Simulation summary

When Pd on Al's site in luzonite Ga3AlAs4 (space group P-43m) (an ordered alloy) is calculated with r2SCAN, the dNN(Pd–As) at q = +2 is 2.44 angstrom, the displacement of Pd from the lattice site in charge state +2 is 0.07 angstrom, the dNN(Pd–As) at q = -2 is 2.43 angstrom and the displacement of Pd from the lattice site in charge state -2 is 0.01 angstrom.